Computed values

[DFT-r2SCAN] Al-substituted cubic ZnS (F-43m) ([Al] = 1.6×10²¹ cm⁻³, 6.25% of Zn sites), neutral dopants arranged periodically, fixed undoped r2SCAN cell, without spin-orbit interaction (remark: the same calculation in HSE06 missed its lab check; the sampled k-points may miss some valleys): electron optical effective mass = 0.515 m0, bare plasma frequency ωp = 2.07 eV
[HSE06 on r²SCAN geometries] cubic BN (F-43m) with Se on 3.12% of the N sites (2.7×10²¹ cm⁻³), periodic array of neutral dopants, at the undoped r2SCAN lattice, no spin-orbit coupling (remark: this method missed its lab check): electron optical effective mass = 0.424 m0, bare plasma frequency ωp = 2.94 eV
[LAK on r²SCAN geometries] Ce-doped MgZnO2 (Pmc2₁), 12.5% Ce_Mg, 2.6×10²¹ cm⁻³, ordered alloy, neutral dopants in a periodic supercell, undoped r2SCAN lattice parameters, without SOC (remark: the same calculation in HSE06 missed its lab check; the mass is rough, as the band is strongly mixed): electron optical effective mass = 0.723 m0, bare plasma frequency ωp = 2.25 eV
[TASK on r²SCAN geometries] InSb (F-43m) at a substitutional S doping level of 2.3×10²⁰ cm⁻³ (Sb-site dopant fraction x = 1.56%), periodically arranged neutral impurities, cell dimensions from r2SCAN+rVV10 for the undoped crystal, no spin-orbit interaction (remark: the same calculation in HSE06 missed its lab check; the sampled k-points may miss some valleys): electron optical effective mass = 0.182 m0, bare plasma frequency ωp = 1.31 eV